At the r²SCAN ΔSCF on r²SCAN+rVV10 geometries level, a surface Zr atom (bonded to 6 O and H; 1.6 Å below the adsorbate-free surface's top heavy atom) beside intact adsorbed SiHMe3 on hydroxylated monoclinic ZrO2(-111) surface (4.5 bridging OH/nm²) (surface coverage 0.75 nm⁻²) (remark: its lab check passed, but had no case like this; its calibration, in a metal, may not carry over; less sure for a transition metal in a compound) shows a binding energy Eb of the zirconium 3d5/2 level with respect to the vacuum level of the surface without adsorbates (calibrated to one measured line) of 185.83 eV.

At the r²SCAN ΔSCF on r²SCAN+rVV10 geometries level, a Zr atom (bonded to 3 N and 5 C, and to O of the surface) of intact adsorbed ZrCp(NMe2)3 on dried a-SiO2 with strained, exposed Si atoms and 1.4 free OH groups per nm² (surface coverage 0.69 nm⁻²) (remark: its lab check passed, but had no case like this; one small patch, and a learned potential made the glass; the surface is metastable, as it has a lower form; partly dissociated, with a bond stretched by over 18%; its calibration, in a metal, may not carry over; at best metastable, as a reacted form is lower; less sure for a transition metal in a compound) shows a binding energy Eb of the zirconium 3d5/2 level with respect to the vacuum level of the surface without adsorbates (calibrated to one measured line) of 187.53 eV.